ωB97M-V/SMD//B3LYP-D4 run on the aqueous cleavage of the Si-Si bond of Si(SiH3)F2-SiH3 (a cluster model of silicon) by HF2⁻, 6 further explicit waters, etchant at 1 mol/L, associative path (remark: this method missed its lab check) finished: electronic energy of the fourth transition state relative to the separated reactants (2 H transfers) = -24.1 kJ/mol, electronic energy of the product complex relative to the separated reactants = -183.6 kJ/mol